Computed values

r2SCAN+rVV10 run on OH/H-terminated Si(100)-(2×1) (one of each per dimer, all OH on the same side of the dimer row), reaction O-H* + O-GaMe2* → (O)2GaMe* + CH4 (later ligand exchange; following O-H* + GaMe3 → O-GaMe2* + CH4; the grafted Ga is bonded to one O and one OH of the surface), 1.18 nm² surface cell (remark: not checked against measurements) finished: E(separated products) − E(initial state) = -0.12 eV, surface reaction energy before desorption of the gaseous product = -0.32 eV, ΔE_des (gaseous product) = 0.20 eV
HSE06-D3(BJ)//r2SCAN+rVV10 run on H-terminated Ge(111) (one H per surface Ge atom), etch step (*Ge)SiH2(OH) + HF(g) → *GeH + SiH2F(OH)(g) (HF breaking the last Si-Ge back bond), 1.25 nm² supercell (remark: its k-points omit Γ, so the gap may be too wide) finished: calculated initial thin-slab band gap including surface states = 1.82 eV, slab HOMO energy vs. vacuum before the reaction step = -5.03 eV, E_LUMO (slab, before reaction, vs. vacuum) = -3.21 eV, calculated transition-state bandgap of the thin slab with surface states = 1.83 eV, calculated E_LUMO − E_HOMO of the reacted thin slab (surface states counted, any gas product removed) = 1.82 eV, highest occupied eigenvalue of the reacted slab, referenced to the vacuum level, with no gas-phase products present = -4.87 eV
PW6B95-D3(BJ)//ωB97X-D3(BJ) run on gas-phase abstraction Ru(MeCp)2 + O → Ru(cyclo[C(CH2)CHCHCHCH])(MeCp) + OH (remark: the same calculation in ωB97M-V missed its lab check on activation energies; a lower saddle may exist) finished: transition-state enthalpy relative to the separated reactants at 298 K for the triplet pathway = -8.4 kJ/mol
rev-vdW-DF2 run on CH2CHCH2 on Al/Ir-terminated IrAl(110) with 5.9 preadsorbed Al(CH3) per nm², 1.02 nm² surface supercell finished: q_Bader(ads) = 0.01 e, adsorption-induced work function change = 0.00 eV, top harmonic vibrational frequency of the adsorbed species = 3150 cm⁻¹